crystal & symmetry & theory & result \\
\hline
tetragonal CsMn$_2$SbS & I4mm & r2SCAN+rVV10 & max. AM spin splitting 0.71 eV; avg. altermagnetic splitting ΔE$_{avg}$ 0.296 eV; altermagnetic (AM) stabilisation energy ΔE = min(E$_{non}$-AM) − min(E$_{AM}$) 1.0 meV per magnetic atom \\
NaPbCu2F7 & Cc & DFT-r2SCAN & max. AM spin splitting 0.16 eV; avg. altermagnetic splitting ΔE$_{avg}$ 0.031 eV; altermagnetic (AM) stabilisation energy ΔE = min(E$_{non}$-AM) − min(E$_{AM}$) 3.0 meV per magnetic atom \\
hexagonal NiO (nickel monoxide) & P6$_3$/mmc & r2SCAN+U & max. AM spin splitting 0.15 eV; altermagnetic (AM) stabilisation energy ΔE = min(E$_{non}$-AM) − min(E$_{AM}$) 24.8 meV per magnetic atom \\
MnPtO4 & Fdd2 & DFT-r2SCAN & max. AM spin splitting 0.38 eV; avg. altermagnetic splitting ΔE$_{avg}$ 0.061 eV; altermagnetic (AM) stabilisation energy ΔE = min(E$_{non}$-AM) − min(E$_{AM}$) 3.3 meV per magnetic atom \\
orthorhombic Sr$_2$FeInO$_5$ & Ima2 & DFT-r2SCAN & max. AM spin splitting 0.01 eV; avg. altermagnetic splitting ΔE$_{avg}$ 0.002 eV; altermagnetic (AM) stabilisation energy ΔE = min(E$_{non}$-AM) − min(E$_{AM}$) 5.4 meV per magnetic atom \\
monoclinic LuRuO$_4$ & P2$_1$/c & DFT-r2SCAN & max. AM spin splitting 0.21 eV; avg. altermagnetic splitting ΔE$_{avg}$ 0.039 eV; altermagnetic (AM) stabilisation energy ΔE = min(E$_{non}$-AM) − min(E$_{AM}$) 6.3 meV per magnetic atom \\
monoclinic KMnFeF$_7$ & C2/c & r2SCAN+U & max. AM spin splitting 0.24 eV; avg. altermagnetic splitting ΔE$_{avg}$ 0.060 eV; altermagnetic (AM) stabilisation energy ΔE = min(E$_{non}$-AM) − min(E$_{AM}$) 3.5 meV per magnetic atom \\
orthorhombic CoF$_3$ (cobalt(III) fluoride) & Ibam & r2SCAN+U & max. AM spin splitting 0.30 eV; avg. altermagnetic splitting ΔE$_{avg}$ 0.061 eV; altermagnetic (AM) stabilisation energy ΔE = min(E$_{non}$-AM) − min(E$_{AM}$) 59.2 meV per magnetic atom \\